In3Ga2As2P3 (R3m) / r²SCAN / density 4.911 g/cm³ / mean distance to the nearest neighbour 2.476 Å / lattice constant a 4.102 Å / lattice constant c 50.58 Å / mean distance from the P site to its 4 nearest neighbours 2.491 Å
Sc<sub>4</sub>Zr<sub>2</sub>Cr<sub>2</sub>ON (I4/mmm, tetragonal) / GGA-PBEsol / density 4.960 g/cm³ / mean distance to the nearest neighbour 2.333 Å / lattice constant a 6.054 Å / lattice constant c 9.068 Å / mean distance from the Cr site to its 12 nearest neighbours 3.087 Å
HfNb<sub>3</sub>Ta<sub>4</sub>Ge<sub>4</sub> (Amm2, orthorhombic) / r²SCAN / density 11.63 g/cm³ / mean distance to the nearest neighbour 2.691 Å / lattice constant a 5.405 Å / lattice constant b 5.406 Å / lattice constant c 14.38 Å / mean distance from Hf to its 5 nearest neighbours 2.740 Å
CsSiSe<sub>3</sub> (P-1, triclinic) / r²SCAN / density 3.921 g/cm³
Pt5GeSi3 (Amm2) / r²SCAN / density 13.36 g/cm³ / mean distance to the nearest neighbour 2.379 Å / lattice constant a 3.579 Å / lattice constant b 12.92 Å / lattice constant c 6.084 Å / mean distance from the Ge site to its 12 nearest neighbours 2.780 Å
Cd<sub>5</sub>SeTe<sub>4</sub> (R-3m, rhombohedral) / r²SCAN / density 7.063 g/cm³ / mean distance to the nearest neighbour 2.986 Å / lattice constant a 4.238 Å / lattice constant c 52.22 Å / mean distance from the Cd site to its 6 nearest neighbours 3.004 Å
RaPdF<sub>6</sub> (R-3m, rhombohedral) / r²SCAN / density 6.062 g/cm³ / mean distance to the nearest neighbour 2.035 Å / lattice constant a 7.599 Å / lattice constant c 7.336 Å / mean distance from the F site to its first shell of neighbours 1.916 Å
PtCo2NiGe2 (Pmm2) / GGA-PBEsol / density 11.26 g/cm³ / mean distance to the nearest neighbour 2.346 Å / mean distance from Ni to its 9 nearest neighbours 2.464 Å / mean distance from Co to its 9 nearest neighbours 2.544 Å
Sn<sub>5</sub>PbS<sub>2</sub>Se<sub>4</sub> (C2/m, monoclinic) / GGA-PBEsol / density 6.353 g/cm³ / mean distance to the nearest neighbour 2.920 Å / lattice constant a 7.234 Å / lattice constant b 12.52 Å / lattice constant c 7.234 Å / β of the conventional cell 109.5 °
Mg<sub>4</sub>SiGeO<sub>8</sub> (F-43m, cubic) / r²SCAN / density 3.999 g/cm³ / mean distance to the nearest neighbour 1.812 Å / lattice constant a 8.150 Å / mean distance from Si to its 4 nearest neighbours 1.675 Å / mean distance from Ge to its 4 nearest neighbours 1.774 Å
Sr<sub>4</sub>Rh<sub>4</sub>PbSi<sub>3</sub> (I4mm, tetragonal) / r²SCAN / density 5.689 g/cm³ / mean distance to the nearest neighbour 2.688 Å / lattice constant a 5.914 Å / lattice constant c 17.58 Å / mean distance from the Sr site to its first shell of neighbours 3.440 Å
Pd<sub>4</sub>Te<sub>3</sub>Se<sub>5</sub> (P3m1, trigonal) / r²SCAN / density 7.590 g/cm³ / mean distance to the nearest neighbour 2.578 Å / lattice constant a 7.771 Å / lattice constant c 5.034 Å / mean distance from Te to its 3 nearest neighbours 2.668 Å / mean distance from Se to its 3 nearest neighbours 2.569 Å
Ba<sub>2</sub>SnS<sub>4</sub> (P2<sub>1</sub>/m, monoclinic) / r²SCAN / density 4.114 g/cm³ / mean distance to the nearest neighbour 2.609 Å / lattice constant a 7.173 Å / lattice constant b 7.017 Å / lattice constant c 8.823 Å / β of the conventional cell 108.5 °; vs measured: Ba2SnS4 (α, monoclinic, P21/c): density 4.09 g/cm³ (directly measured density)
Ru<sub>3</sub>WO<sub>8</sub> (Immm, orthorhombic) / r²SCAN / density 7.934 g/cm³ / mean distance to the nearest neighbour 1.923 Å / lattice constant a 5.821 Å / lattice constant b 6.583 Å / lattice constant c 6.719 Å / mean distance from the Ru site to its 6 nearest neighbours 2.001 Å
CuFe3Pr2B4 (No. 21) / GGA-PBEsol / density 7.558 g/cm³ / mean distance to the nearest neighbour 2.155 Å / lattice constant a 5.069 Å / lattice constant b 9.510 Å / lattice constant c 5.069 Å / mean distance from the Fe site to its 4 nearest neighbours 1.990 Å
cubic thallium fluorosilicate / HSE / density 5.699 g/cm³ / mean distance to the nearest neighbour 2.008 Å / lattice constant a 8.626 Å / mean distance from the Tl site to its 12 nearest neighbours 3.084 Å; vs measured: density 5.72 g/cm³, a = 8.6 Å (J1_1 (K2PtCl6 type), diffraction)
CrW<sub>3</sub>Sb<sub>8</sub> (P422, tetragonal) / r²SCAN (remark: not the ground state) / density 10.31 g/cm³ / mean distance to the nearest neighbour 2.876 Å / lattice constant a 6.628 Å / lattice constant c 5.782 Å / mean distance from Cr to its 10 nearest neighbours 2.910 Å / mean distance from W to its 10 nearest neighbours 2.887 Å
Sc2ZrTiCu8 (I4/mmm) / r²SCAN / density 7.023 g/cm³ / mean distance to the nearest neighbour 2.624 Å / lattice constant a 4.585 Å / lattice constant c 16.59 Å / mean distance from the Cu site to its 10 nearest neighbours 2.688 Å
W<sub>2</sub>O<sub>2</sub>I<sub>7</sub>Br (P1, triclinic) / r2SCAN+rVV10 / density 6.226 g/cm³ / mean distance to the nearest neighbour 2.408 Å / lattice constant a 7.178 Å / lattice constant b 7.223 Å / lattice constant c 7.571 Å / mean distance from Br to its nearest neighbour 2.478 Å
YCuOTe (P4/nmm, tetragonal) / r²SCAN / density 6.599 g/cm³ / mean distance to the nearest neighbour 2.455 Å / lattice constant a 3.983 Å / lattice constant c 9.391 Å / mean distance from the Y site to its 4 nearest neighbours 2.261 Å
YTiAu2Ge2 (P3m1) / GGA-PBEsol / density 10.13 g/cm³ / mean distance to the nearest neighbour 2.656 Å / lattice constant a 4.335 Å / lattice constant c 6.808 Å / mean distance from the Ti site to its 14 nearest neighbours 3.017 Å
AuAlSeTe (I2<sub>1</sub>2<sub>1</sub>2<sub>1</sub>, orthorhombic) / r²SCAN / density 6.546 g/cm³ / mean distance to the nearest neighbour 2.527 Å / lattice constant a 6.093 Å / lattice constant b 6.218 Å / lattice constant c 11.53 Å / mean distance from the Au site to its 4 nearest neighbours 2.713 Å
Al<sub>3</sub>GaTiO<sub>8</sub> (Cm, monoclinic) / HSE / density 3.998 g/cm³ / mean distance to the nearest neighbour 1.813 Å / lattice constant a 11.89 Å / lattice constant b 2.957 Å / lattice constant c 9.290 Å / β of the conventional cell 123.8 °
Ra<sub>2</sub>Ba<sub>3</sub>SrSe<sub>6</sub> (Cm, monoclinic) / HSE / density 5.388 g/cm³ / mean distance to the nearest neighbour 3.281 Å / lattice constant a 24.41 Å / lattice constant b 4.693 Å / lattice constant c 8.132 Å / β of the conventional cell 109.4 °
HgMg<sub>3</sub>TeSe<sub>3</sub> (R3m, rhombohedral) / r²SCAN / density 4.610 g/cm³ / mean distance to the nearest neighbour 2.625 Å / lattice constant a 8.675 Å / lattice constant c 10.58 Å / mean distance from Se to its 4 nearest neighbours 2.621 Å / mean distance from Te to its 4 nearest neighbours 2.758 Å
NdNi4Ag (F-43m) / GGA-PBEsol (remark: doubtful) / density 9.776 g/cm³ / mean distance to the nearest neighbour 2.576 Å / lattice constant a 6.916 Å / mean distance from the Ag site to its 16 nearest neighbours 2.898 Å
Sr2GeO4 (P21/m) / r²SCAN / density 4.703 g/cm³ / mean distance to the nearest neighbour 1.964 Å / lattice constant a 5.732 Å / lattice constant b 5.858 Å / lattice constant c 6.950 Å / β of the conventional cell 109.3 °
La<sub>2</sub>Ni<sub>3</sub>Sn (P-6m2, hexagonal) / r²SCAN / density 7.281 g/cm³ / mean distance to the nearest neighbour 2.676 Å / lattice constant a 4.265 Å / lattice constant c 8.290 Å / mean distance from the Sn site to its 3 nearest neighbours 2.462 Å
Pb<sub>6</sub>HgSe<sub>3</sub>Te<sub>4</sub> (R3m, rhombohedral) / r²SCAN / density 6.269 g/cm³ / mean distance to the nearest neighbour 2.942 Å / lattice constant a 4.471 Å / lattice constant c 100.6 Å / mean distance from the Pb site to its 4 nearest neighbours 3.101 Å
MgV2Rh3 (P4/mmm) / r²SCAN / density 8.611 g/cm³ / mean distance to the nearest neighbour 2.596 Å / lattice constant a 2.842 Å / lattice constant c 10.38 Å / mean distance from the V site to its 8 nearest neighbours 2.602 Å
Sr<sub>3</sub>BaS<sub>4</sub> (Pm-3m, cubic) / r²SCAN / density 3.766 g/cm³ / mean distance to the nearest neighbour 3.077 Å / lattice constant a 6.153 Å / mean distance from the Ba site to its 6 nearest neighbours 3.077 Å
KAgZn<sub>3</sub>S<sub>4</sub> (Cm, monoclinic) / HSE / density 3.951 g/cm³ / mean distance to the nearest neighbour 2.436 Å / lattice constant a 13.96 Å / lattice constant b 3.902 Å / lattice constant c 10.07 Å / β of the conventional cell 133.7 °